Compound & Symmetry & Case & Method & Remark & Result \\
\hline
a-HfO$_2$ (6.7 OH/nm²) & - & reaction [C6H5S]* + HfCp(NMe2)3 → NMe2* + [C6H5S]Hf(C5H5)(NMe2)2 (HfCp(NMe2)3 = (cyclopentadienyl)tris(dimethylamido)hafnium) at a full inhibitor layer of benzenethiol (bound by PhSH + OH* → C6H5S* + H2O; 4.2 per nm²), 1.19 nm² cell & rev-vdW-DF2//r²SCAN+rVV10 & not checked against measurements; a higher saddle may lie on the way; from a constrained structure, not a true saddle; one patch of a glass that a learned potential made & transition-state energy relative to the separated reactants 2.88 eV; activation energy E$_a$ referenced to the adsorbed state 3.62 eV \\
homogeneous gas reaction in which Co(CO)$_3$ oxidatively adds N$_2$H$_4$ to afford Co(NH$_2$)$_2$(CO)$_3$ & - & - & transition-state theory with Eckart tunneling on PBE0-D3(BJ)//ωB97X-D3(BJ) & the same calculation in ωB97M-V missed its lab check on rates; may be far slower at low pressure & log₁₀ of the rate coefficient in cm³ molecule⁻¹ s⁻¹ at 100 °C in the high-pressure limit -25.4; log₁₀ of the rate coefficient in cm³ molecule⁻¹ s⁻¹ at 200 °C in the high-pressure limit -23.6; log₁₀ of the rate coefficient in cm³ molecule⁻¹ s⁻¹ at 300 °C in the high-pressure limit -22.2; log₁₀ of the rate coefficient in cm³ molecule⁻¹ s⁻¹ at 400 °C in the high-pressure limit -21.0 \\
an isolated pair of neutral Na and Cs atoms & - & lowest electronic state found, relative to the separate atoms & scalar-relativistic MP2 & not checked against measurements; the basis may hold a barely bound electron too tightly & two-body interaction energy at 0.35 Å separation 3025.2 eV \\
gaseous Nb(NH2) & - & name: amidoniobium & CCSD(T)//ωB97X-D3(BJ) & not checked against measurements & IE_v 6.63 eV; adiabatic IP 6.62 eV; EA_vert 0.70 eV; adiabatic electron affinity (EA_a) 0.73 eV; anion VDE 0.73 eV \\
bare TiN(100) surface & - & inhibitor layer of pivalic acid (bound by tBuCOOH → C5H9O2* + ½ H2), 1.78 nm² cell & rev-vdW-DF2//r²SCAN+rVV10 & r2SCAN+rVV10 missed its lab check on layers' densities and losses; its electronic state is in doubt & saturated surface coverage, with filling stopped when sites run out or the energy gain per further molecule is more than 2.0 eV below that of the first 3.9 molecules per nm² \\
boron nitride (BN) & #216 & O$_{N}$ defect, in its lowest form at each charge & HSE06 hybrid DFT & not checked against measurements & (+1/-1) charge transition level above the VBM at -1.5% hydrostatic volume change 5.528 eV; (+1/-1) charge transition level above the VBM at +1.5% hydrostatic volume change 5.370 eV; thermodynamic transition level +1/-1 above the valence band edge for -2% biaxial strain on (001), in the most stable defect orientation 5.461 eV; thermodynamic transition level +1/-1 above the valence band edge for +2% biaxial strain on (001), in the most stable defect orientation 5.076 eV; (+1/-1) charge transition level above the VBM at -1% strain under uniaxial stress along [110], most favorable defect orientation 5.394 eV; (+1/-1) charge transition level above the VBM at +1% strain under uniaxial stress along [110], most favorable defect orientation 5.335 eV \\
gaseous GeClBr & - & name: bromochlorogermylene & ωB97M-V//ωB97X-D3(BJ) & - & weight of Br-centered 4p orbitals in the vertical-ionization hole orbital 40 %; weight of Ge-centered 4s orbitals in the vertical-ionization hole orbital 21 %; weight of Cl-centered 3p orbitals in the vertical-ionization hole orbital 20 %; weight of Ge-centered 4p orbitals in the vertical-ionization hole orbital 17 %; rms radius of the orbital vacated by ionization without geometry relaxation 2.1 Å \\
α-cristobalite SiO2(101) with 4.9 single silanols per nm² & - & etch step (*O)2TiF2 + HF(g) + H2O(g) → (*O)TiF3 + *OH + H2O(g) (HF breaking the Ti-O back bond, with H2O as the proton's relay; once the site has reacted with 1 HF; Ti in place of the reacting Si atom; the site also has a dative bond to *OH), 1.63 nm² cell & transition-state theory on RPBE//r²SCAN+rVV10 & r2SCAN+rVV10 missed its lab check on barriers; the products lie above the transition state & log10 of the rate constant in s⁻¹ for reaction from the adsorbed state at 25 °C 5.4; log10 of the rate constant in s⁻¹ for reaction from the adsorbed state at 250 °C 9.1; log10 of the rate constant in s⁻¹ for reaction from the adsorbed state at 600 °C 11.0 \\